* amorphous In-Ga-Zn-O (In:Ga:Zn = 3:2:1), Ga atom (bonded to 5 O; 3.82 Å from the defect) at an O vacancy (charge +2; the missing O was bonded to 4 In; nearest metals In at 2.4 Å, In at 2.6 Å, In at 2.6 Å, In at 2.7 Å and Ga at 3.8 Å): HSE06 on r²SCAN geometries (remark: such values missed their lab check; a learned potential made the glass; the sign means little, as η is near 1) quadrupole coupling C_Q of ⁷¹Ga -21.6 MHz